Simulation summary

Calculations on an Al0.25Ga0.75As/GaAs0.5625Sb0.4375 heterostructure (substrate: GaAs(001)) with HSE06 + spin-orbit coupling yield a conduction-band edge of the second layer above that of the first layer of -0.0217 eV, a valence-band edge of the first layer above that of the second layer of -0.736 eV, a theoretical energy gap of the first layer of 1.62 eV and a theoretical energy gap of the second layer of 0.866 eV. With HSE06 + spin-orbit coupling, we obtain for an In0.75Ga0.25As/In0.8125Al0.1875As heterostructure (substrate: InP(001)) a conduction-band edge of the second layer above that of the first layer of 0.220 eV, a valence-band edge of the first layer above that of the second layer of 0.0831 eV, a theoretical energy gap of the first layer of 0.448 eV and a theoretical energy gap of the second layer of 0.751 eV. Calculations on CdSe/MgTe on Zn0.625Cd0.375Te(001) with HSE06 + spin-orbit coupling yield a conduction-band edge of the second layer above that of the first layer of 1.83 eV, a valence-band edge of the first layer above that of the second layer of -0.0955 eV, a theoretical energy gap of the first layer of 1.29 eV and a theoretical energy gap of the second layer of 3.02 eV. With a dielectric-dependent hybrid + spin-orbit coupling, we obtain for a β-Al0.5Ga1.5O3/β-AlGaO3 heterostructure (substrate: β-Al0.5Ga1.5O3(001)) a conduction-band edge of the second layer above that of the first layer of 0.512 eV, a theoretical energy gap of the first layer of 5.55 eV and a theoretical energy gap of the second layer of 6.19 eV. Calculations on Ge0.90625Sn0.09375/Si0.25Ge0.75 on Si0.25Ge0.75(001) with HSE06 + spin-orbit coupling yield a conduction-band edge of the second layer above that of the first layer of 0.0399 eV, a valence-band edge of the first layer above that of the second layer of 0.456 eV, a theoretical energy gap of the first layer of 0.428 eV and a theoretical energy gap of the second layer of 0.925 eV. Calculations on an In0.5Ga0.5As/In0.3125Al0.25Ga0.4375As heterostructure (substrate: In0.25Al0.75As(001)) with HSE06 + spin-orbit coupling yield a conduction-band edge of the second layer above that of the first layer of 0.314 eV, a valence-band edge of the first layer above that of the second layer of 0.179 eV, a theoretical energy gap of the first layer of 0.727 eV and a theoretical energy gap of the second layer of 1.22 eV. With HSE06 + spin-orbit coupling, we obtain for an In0.5Al0.125Ga0.375As/In0.4375Al0.5625As heterostructure (substrate: InP(001)) a conduction-band edge of the second layer above that of the first layer of 0.491 eV, a valence-band edge of the first layer above that of the second layer of 0.212 eV, a theoretical energy gap of the first layer of 0.825 eV and a theoretical energy gap of the second layer of 1.53 eV. Calculations on a Si/Si0.875Ge0.125 heterostructure (substrate: Si0.75Ge0.25(110)) with HSE06 + spin-orbit coupling yield a conduction-band edge of the second layer above that of the first layer of 0.0664 eV, a valence-band edge of the first layer above that of the second layer of -0.0675 eV, a theoretical energy gap of the first layer of 1.05 eV and a theoretical energy gap of the second layer of 1.05 eV. Calculations on Si0.71875Ge0.28125/Si on Si0.71875Ge0.28125(001) with HSE06 + spin-orbit coupling yield a conduction-band edge of the second layer above that of the first layer of -0.228 eV, a valence-band edge of the first layer above that of the second layer of 0.157 eV, a theoretical energy gap of the first layer of 1.01 eV and a theoretical energy gap of the second layer of 0.940 eV. Calculations on a Si0.25Ge0.71875Sn0.03125/Si heterostructure (substrate: Si(110)) with HSE06 + spin-orbit coupling yield a conduction-band edge of the second layer above that of the first layer of -0.0136 eV, a valence-band edge of the first layer above that of the second layer of 0.906 eV, a theoretical energy gap of the first layer of 0.230 eV and a theoretical energy gap of the second layer of 1.12 eV. With HSE06 + spin-orbit coupling, we obtain for an In0.875Ga0.125As/GaAs0.6875Sb0.3125 heterostructure (substrate: In0.375Al0.625As(001)) a conduction-band edge of the second layer above that of the first layer of 0.531 eV, a valence-band edge of the first layer above that of the second layer of -0.148 eV, a theoretical energy gap of the first layer of 0.376 eV and a theoretical energy gap of the second layer of 0.758 eV. Calculations on a MgS/MgS0.625Se0.125Te0.25 heterostructure (substrate: GaAs(001)) with HSE06 + spin-orbit coupling yield a conduction-band edge of the second layer above that of the first layer of -0.0307 eV, a theoretical energy gap of the first layer of 4.53 eV and a theoretical energy gap of the second layer of 2.78 eV. With HSE06 + spin-orbit coupling, we obtain for a ZnO/Cd0.25Zn0.75O heterostructure (substrate: ZnO(0001)) a conduction-band edge of the second layer above that of the first layer of -0.549 eV, a theoretical energy gap of the first layer of 2.47 eV and a theoretical energy gap of the second layer of 1.86 eV. With HSE06 + spin-orbit coupling, we obtain for Si0.125Ge0.875/Si0.90625Ge0.09375 on Si0.25Ge0.75(001) a conduction-band edge of the second layer above that of the first layer of -0.683 eV, a valence-band edge of the first layer above that of the second layer of 0.476 eV, a theoretical energy gap of the first layer of 0.856 eV and a theoretical energy gap of the second layer of 0.648 eV. With HSE06 + spin-orbit coupling, we obtain for an In0.25Ga0.75N/Al0.375Ga0.625N heterostructure (substrate: GaN(0001)) a conduction-band edge of the second layer above that of the first layer of 1.09 eV, a theoretical energy gap of the first layer of 2.30 eV and a theoretical energy gap of the second layer of 3.88 eV. With HSE06 + spin-orbit coupling, we obtain for Zn0.4375Cd0.5625Se/Zn0.1875Cd0.1875Mg0.625Se on InP(001) a conduction-band edge of the second layer above that of the first layer of 0.606 eV, a valence-band edge of the first layer above that of the second layer of 0.495 eV, a theoretical energy gap of the first layer of 1.68 eV and a theoretical energy gap of the second layer of 2.79 eV. With a dielectric-dependent hybrid + spin-orbit coupling, we obtain for a CaSnO3/PbTiO3 heterostructure (substrate: SrHf0.25Ti0.75O3(001)) (remark: this method failed a lab check: barrier for electrons) a conduction-band edge of the second layer above that of the first layer of -0.682 eV. With HSE06 + spin-orbit coupling, we obtain for a Si/Ge heterostructure (substrate: Si0.59375Ge0.40625(110)) a conduction-band edge of the second layer above that of the first layer of 0.374 eV, a valence-band edge of the first layer above that of the second layer of -0.870 eV, a theoretical energy gap of the first layer of 1.00 eV and a theoretical energy gap of the second layer of 0.508 eV. In experiments on the interface of Ge with Si, the valence band offset is 0.78 eV (Ge's edge is the higher, unstrained, derived from SiGe alloys assuming core levels as reference, spatially resolved EELS). In experiments on the interface of Si with Ge, the conduction band offset is 0.222 eV (in size, 298 K, n-Ge on p-Si heterojunction, capacitance-voltage). Calculations on an AgSbO3/AgNbO3 heterostructure (substrate: SrTiO3(001)) with a dielectric-dependent hybrid + spin-orbit coupling (remark: this method failed a lab check: barrier for electrons) yield a conduction-band edge of the second layer above that of the first layer of 1.37 eV. Calculations on an Al0.625Ga0.375N/AlN heterostructure (substrate: Al0.625Ga0.375N(10−10)) with HSE06 + spin-orbit coupling yield a conduction-band edge of the second layer above that of the first layer of 0.536 eV, a theoretical energy gap of the first layer of 4.62 eV and a theoretical energy gap of the second layer of 5.53 eV. With HSE06 + spin-orbit coupling, we obtain for an In0.3125Ga0.6875As0.5625Sb0.4375/Al0.9375Ga0.0625As heterostructure (substrate: In0.25Al0.75As(001)) a conduction-band edge of the second layer above that of the first layer of 0.241 eV, a valence-band edge of the first layer above that of the second layer of 1.11 eV, a theoretical energy gap of the first layer of 0.466 eV and a theoretical energy gap of the second layer of 1.82 eV. Calculations on a β-Al0.25In0.25Ga1.5O3/β-Al1.5In0.25Ga0.25O3 heterostructure (substrate: β-Al0.5Ga1.5O3(−201)) with a dielectric-dependent hybrid + spin-orbit coupling yield a conduction-band edge of the second layer above that of the first layer of 0.911 eV, a theoretical energy gap of the first layer of 5.12 eV and a theoretical energy gap of the second layer of 6.34 eV. Calculations on a BaSnO3/PbZr0.25Sn0.75O3 heterostructure (substrate: BaSnO3(001)) with a dielectric-dependent hybrid + spin-orbit coupling (remark: this method failed a lab check: barrier for electrons) yield a conduction-band edge of the second layer above that of the first layer of 1.39 eV. Calculations on a SrZrO3/SrHfO3 heterostructure (substrate: SrHfO3(001)) with a dielectric-dependent hybrid + spin-orbit coupling (remark: this method failed a lab check: barrier for electrons) yield a conduction-band edge of the second layer above that of the first layer of 0.536 eV. With HSE06 + spin-orbit coupling, we obtain for an InAs/AlSb heterostructure (substrate: In0.75Ga0.25As(110)) a conduction-band edge of the second layer above that of the first layer of 0.934 eV, a valence-band edge of the first layer above that of the second layer of -0.330 eV, a theoretical energy gap of the first layer of 0.362 eV and a theoretical energy gap of the second layer of 0.966 eV. Experimentally, the interface of AlSb with InAs has a conduction band offset of 1.36 eV (AlSb's edge is the higher, 298 K). Experimentally, the interface of InAs with AlSb has a valence band offset of 0.11 eV (AlSb's edge is the higher, 300 K). With HSE06 + spin-orbit coupling, we obtain for an In0.25Ga0.75As0.125Sb0.875/In0.25Al0.75As0.3125Sb0.6875 heterostructure (substrate: GaSb(001)) a conduction-band edge of the second layer above that of the first layer of 0.602 eV, a valence-band edge of the first layer above that of the second layer of 0.455 eV, a theoretical energy gap of the first layer of 0.361 eV and a theoretical energy gap of the second layer of 1.42 eV. With HSE06 + spin-orbit coupling, we obtain for a GaAs0.75Sb0.25/In0.4375Al0.4375Ga0.125As heterostructure (substrate: In0.375Al0.625As(001)) a conduction-band edge of the second layer above that of the first layer of 0.124 eV, a valence-band edge of the first layer above that of the second layer of 0.503 eV, a theoretical energy gap of the first layer of 0.742 eV and a theoretical energy gap of the second layer of 1.37 eV. With HSE06 + spin-orbit coupling, we obtain for an In0.6875Ga0.3125As0.8125P0.1875/In0.0625Al0.9375As heterostructure (substrate: InP(001)) a conduction-band edge of the second layer above that of the first layer of 0.691 eV, a valence-band edge of the first layer above that of the second layer of 0.309 eV, a theoretical energy gap of the first layer of 0.660 eV and a theoretical energy gap of the second layer of 1.66 eV. Calculations on a GaSb/In0.0625Al0.9375As heterostructure (substrate: AlAs0.55Sb0.45(110)) with HSE06 + spin-orbit coupling yield a conduction-band edge of the second layer above that of the first layer of 0.0808 eV, a valence-band edge of the first layer above that of the second layer of 1.31 eV, a theoretical energy gap of the first layer of 0.397 eV and a theoretical energy gap of the second layer of 1.79 eV. Calculations on In0.125Al0.5Ga0.375N/Al0.375Ga0.625N on GaN(0001) with HSE06 + spin-orbit coupling yield a conduction-band edge of the second layer above that of the first layer of 0.251 eV, a theoretical energy gap of the first layer of 3.51 eV and a theoretical energy gap of the second layer of 3.88 eV. With HSE06 + spin-orbit coupling, we obtain for Zn0.25Cd0.75Se/Cd0.625Mg0.375S0.5625Se0.4375 on Zn0.25Cd0.75Se(001) a conduction-band edge of the second layer above that of the first layer of 0.351 eV, a valence-band edge of the first layer above that of the second layer of 0.484 eV, a theoretical energy gap of the first layer of 1.54 eV and a theoretical energy gap of the second layer of 2.37 eV. With HSE06 + spin-orbit coupling, we obtain for a Si0.90625Ge0.09375/Si0.25Ge0.75 heterostructure (substrate: Si(001)) a conduction-band edge of the second layer above that of the first layer of 0.247 eV, a valence-band edge of the first layer above that of the second layer of -0.685 eV, a theoretical energy gap of the first layer of 1.05 eV and a theoretical energy gap of the second layer of 0.608 eV.